First-principles data

- LaCl3(10-10), reaction La* + 3 Cl* + 2 N2H4(g) → La vacancy + LaCl3(N2H4)2(g) at a top La atom (originally bonded to 8 Cl), 1.96 nm² cell: HSE06-D3(BJ)//r²SCAN+rVV10 (remark: not checked against measurements) overall energy of reaction per atom etched 2.60 eV
- bulk PbF2 (space group Fm-3m), etch reaction PbF2(s) + HNMe2(g) → PbF(NMe2)(g) + HF(g): RPBE//r²SCAN+rVV10 (remark: only r2SCAN+rVV10 has a lab check's verdict) overall energy of reaction per atom etched 2.21 eV